Computed values

Crystal & Space group & Case & Method & Result \\
\hline
YCF & C2/m & - & r²SCAN & net magnetization 0.0 μB per atom \\
orthorhombic NiTeO3 & Pnma, No. 62 & temperature: 300 & Boltzmann equation in PET-OMat, on a structure that the potential relaxed and DFT didn't & average phonon thermal conductivity at room temperature from Boltzmann transport with an ML potential 3.63 W/m·K; κ_ph at room temperature along the most thermally conductive direction, from the BTE using a machine learning potential (MLP) 3.85 W/m·K; lattice thermal conductivity along the least conductive direction at room temperature (BTE, machine-learned potential) 3.39 W/m·K; anisotropy factor κ_lat(max)/κ_lat(min) at room temperature from the BTE with MLIP force constants 1.14; average isotopically pure lattice thermal conductivity at room temperature (BTE, machine-learning potential) 3.66 W/m·K; average fractional linewidth Γ/ω at room temperature from the phonon BTE with an ML potential 2.78 % \\
rhombohedral Sr6Nb7O21 & R-3, No. 148 & - & r2SCAN+rVV10 & E_form -3.2 eV per atom \\
monoclinic CH2ClF & P21, No. 4 & - & HSE06 & theoretical bandgap energy 7.7 eV \\
monoclinic NaSnBi3 & P21/m, No. 11 & - & r²SCAN & calculated density 7.77 g cm⁻³; decomposition energy ΔE_d (compound minus competing phases) 66 meV atom⁻¹; cohesive energy E_c 2.33 eV per atom; D(E_F) 0.248 per eV per atom \\
rhombohedral MgIn6Te7 & R-3, No. 148 & - & r²SCAN & rigidity modulus 19 GPa; Young's modulus E 50 GPa \\
orthorhombic NaYSnTe3 & Imm2, No. 44 & temperature: 600, bands: hse06, carriers: holes, doping: 19 & AMSET without the carriers' screening of phonons (r2SCAN's bands fitted to HSE06's, with spin-orbit coupling) & μ_h (AMSET, 600 K) 20 cm2/V·s; hole drift mobility along the second-best axis at T = 600 K from AMSET 9 cm2/V·s; ratio of POP to total scattering rate for holes in the pristine crystal at T = 600 K 96 %; polar optical phonon scattering rate of holes in the pure crystal at 600 K 220.2 per ps; hole mobility at p = 10¹⁹ cm⁻³ and 600 K (AMSET) 19 cm2/V·s; AMSET-predicted p-type electrical conductivity at a carrier density of 10¹⁹ cm⁻³ and T = 600 K 30 S/cm \\
CaSnO3 & R-3 & carriers: electrons & full matrix elements in PBEsol, on HSE06's bands & μ_e from full e–ph matrix elements 150 cm2/V·s \\